Simulation summary

Compound; Functional; Result
F-43m CdS(100) on Pnma Sb2S3(100); r2SCAN+rVV10; "work of separation 0.31 J/m²; shortest distance across 2.68 Å; interface dipole 0.42 eV"
orthorhombic NbB(010) on a W(100) (Pm-3n) substrate; r2SCAN+rVV10; "work of separation 5.00 J/m²; shortest distance across 2.36 Å; contact potential -0.18 eV"